Calculated properties

When ZrO2:Y,Mo (6.25 and 3.12 cat%, respectively) in the monoclinic P21/c phase (stress-free, one quasi-random Zr29Y2MoO64 cell) is calculated with r²SCAN+rVV10, the mean Bader charge of Y is 2.24 e, the mean Bader charge of Zr is 2.68 e, the mean Bader charge of Mo is 2.84 e and the mean Bader charge of O is -1.33 e.